First-principles data

[PBEsol] Ba3Ga3N5 (C2/c): calculated least direct gap = 1.61 eV
[HSE06 with spin-orbit coupling] Hg2CuBSe4 (I-4, no. 82): band gap with spin-orbit coupling in HSE06 = 0.62 eV, split-off energy of the valence edge in HSE06 = 0.294 eV, spin splitting at the valence edge in HSE06 = 0.000 meV, linear coefficient of the valence edge's spin splitting in HSE06 = 0.05 eV Å, share of Rashba's pattern in the valence edge's spins in HSE06 = 0.00 %, spin splitting at the conduction edge in HSE06 = 0.000 meV
[HSE06 with spin-orbit coupling where it matters, at 300 K] As4Se4 (P21/c, no. 14): density-of-states mass of the holes in HSE06 = 1.67 mₑ
[r2SCAN] Rh4GeSb3 (001) surface (Pm, no. 6): surface energy = 1.15 J/m²